DFT results

[HSE06-D3(BJ)//r²SCAN+rVV10] otherwise H-passivated 4H-SiC(000-1) surface with bilayer-high steps, reaction C3H8(g) → CH(CH3)2* + H* (dissociative adsorption) at two neighbouring atoms of a step's edge (bare Si and bare Si), cell cross-section 2.62 nm² parallel to the surface (remark: r2SCAN+rVV10 missed its lab check on barriers; a spin crossing wasn't calculated; a structure isn't fully relaxed): activation energy from the adsorbed state = 0.93 eV, Ea,overall (largest energy increase from any state to a later one) = 0.93 eV